DFT results

crystal & case & functional & minimum bond distance r_min(Al–Ru) [Å] & longest Al–Ru bond length [Å] & d_min(Al–Al) [Å] & largest bond length d(Al–Al) [Å] & aluminum–fluorine bond distance to the adsorbate [Å] \\
\hline
bare RuAl(110) & surface Al atom (bonded to 6 Ru and 4 Al, and to F of the adsorbate; level with the adsorbate-free surface's top heavy atom) beside intact adsorbed BF3, coverage 1.00 per nm² & r²SCAN+rVV10 & 2.57 & 2.62 & 2.98 & 3.00 & 2.10 \\